When the neutral fluorine interstitial (F<sub>i</sub>) in CdSn<sub>3</sub>Zn<sub>2</sub>O<sub>6</sub> (Cm) (24-atom cell) is calculated with rVV10, the largest shift of a host atom is 0.169 Å.
When the neutral argon interstitial (Ar<sub>i</sub>) in In<sub>3</sub>Se<sub>2</sub> (R-3m) (35-atom cell) is calculated with r²SCAN, the largest shift of a host atom is 2.750 Å.